[transition-state theory on r²SCAN+rVV10] otherwise Cl-covered Si(001)-2×1, reaction SiF4(g) → SiF3* + F* (dissociative adsorption) at the two atoms of one dimer (bare Si and bare Si), 2.36 nm² cell (remark: this method missed its lab check on barriers): base-10 logarithm of the forward reaction rate constant (s⁻¹) from the adsorbed complex at 800 °C = 9.4
[transition-state theory on ωB97M-V//r²SCAN+rVV10] silanol-terminated SiO2(101) in the α-cristobalite structure, α_OH = 4.9 OH/nm² (single silanols only), reaction O-SiCl3* + H2O → O-SiCl2(OH)* + HCl (co-reactant's ligand exchange; following O-H* + SiCl4 → O-SiCl3* + HCl; the grafted Si is bonded to one O of the surface), 1.63 nm² cell (remark: r2SCAN+rVV10 missed its lab check on barriers; a higher saddle may lie on the way): log10 of the surface reaction rate constant in s⁻¹, starting from the adsorbed state, at 300 °C = 4.8, log10 of the surface reaction rate constant in s⁻¹, starting from the adsorbed state, at 400 °C = 5.7